Calculated properties

At the phonons alone in r²SCAN, at 300 K level, tetragonal Cu3InS4 in I-42m shows a r2SCAN electron mean free path at 300 K of 6.3 nm.
According to r²SCAN+U, monoclinic CdZn3Ni4Pd2Pt2O16 in C2 has an enthalpy of formation of -1.2 eV atom⁻¹.
At the revTPSS level, rhombohedral Au3Be4 in R-3 shows a net magnetic moment μ of 0.0 Bohr magnetons per atom.
At the Boltzmann equation in PET-MAD, on a structure that the potential relaxed and DFT didn't level, rhombohedral MgAl2TiO6 in R3 (temperature: 300, grain: 20) shows a mean LTC in 20 nm grains at 300 K from Boltzmann transport calculations using a machine-learned force field of 5.29 W/(m K).
Experiment gives Mg2SiO4 (Imma) a formation enthalpy of -2142 kJ/mol (β, 298 K). According to r²SCAN, β-dimagnesium silicate has an enthalpy of formation of -3.0 eV atom⁻¹.
At the r²SCAN level, Y4ZrRh2N in C2/c (spin-orbit: if heavy) shows a ρ_ph(300 K) along the best-conducting direction (r2SCAN, SOC-corrected where applicable) of 107.83 uOhm cm, a resistivity anisotropy ρ_max/ρ_min (r2SCAN, with any spin-orbit correction) of 1.70, a phonon-limited resistivity at 77 K from the Ziman formula (r2SCAN, including any spin-orbit correction) of 24.11 uOhm cm, a temperature coefficient of the phonon-limited resistivity at 300 K (r2SCAN, with any spin-orbit correction) of 0.358 % per K, a r2SCAN Drude scattering time τ of electrons at 300 K, including any SOC correction of 10.0 fs and a ħω_p (r2SCAN, incl. any SOC correction) of 1.90 eV.
According to r²SCAN, orthorhombic Th2NbN3 in Immm has an enthalpy of formation of -1.6 eV atom⁻¹.
At the r²SCAN+rVV10 level, cubic Hf3InC in Pm-3m shows a ρ of 12.18 g/cc, a signed distance to the hull of all other phases (positive above) of 107 meV/atom, a cohesion energy of 6.68 eV atom⁻¹ and an electronic DOS g(E_F) of 0.40 per eV per atom.
According to AMSET without the carriers' screening of phonons (r²SCAN's bands fitted to HSE06's, with spin-orbit coupling), half-Heusler TaCoSn in F-43m (temperature: 900, bands: hse06, carriers: holes, doping: 19) has a hole mobility at 900 K (AMSET) of 8 cm²/(V s), a hole mobility μ_h at 900 K along the second-highest-mobility axis (AMSET) of 8 cm²/(V s), a relative contribution of polar optical phonons to hole scattering in the pure crystal at 900 K of 85 %, a polar optical phonon scattering rate of holes in the pure crystal at 900 K of 119.3 per ps, a μ_p from AMSET at 900 K and 10¹⁹ holes/cm³ of 7 cm²/(V s) and an AMSET-predicted p-type electrical conductivity at a carrier density of 10¹⁹ cm⁻³ and T = 900 K of 12 S/cm.
According to PBEsol, tetragonal NbMo2 in I4/mmm has a square-wire resistivity ρ (w = 8 nm, T = 300 K, SOC included) of 15.1 uOhm cm.
At the Boltzmann equation in r²SCAN+rVV10 level, CdGa2GeAs4 in I-4 shows a wave-like tunneling fraction of the lattice thermal conductivity at 300 K from the Boltzmann transport equation with r2SCAN of 0.95 % and a mean relative spectral width of the phonon modes at 300 K from Boltzmann transport theory at the r²SCAN level of 0.84 %.
According to r²SCAN, tetragonal BaSiI in I-4 has a ρ of 3.79 g/cc, a signed distance to the hull of all other phases (positive above) of 56 meV/atom and a cohesion energy of 3.87 eV atom⁻¹.